Computed values

NaNbS2 (P6_3/mmc), +1.5% biaxial strain in the (10-10) plane
functional: DFT (PBE)
remark: doubtful
electron band mass: 0.57 mₑ

SiO2 (P6222), +2% biaxial strain in the (11-20) plane, other dimensions held
functional: r²SCAN+D4
electron band mass: 0.52 mₑ
measured: SiO2 (amorphous): electron mass 0.5 m_e (film, tunnelling effective mass, thermally grown thin oxide, Fowler-Nordheim tunnelling)

natisite-type Li2TiSiO5
functional: DFT (r2SCAN)
electron band mass: 2.30 mₑ

K5NaTe3 (P-62m)
functional: DFT (PBEsol)
electron band mass: 0.24 mₑ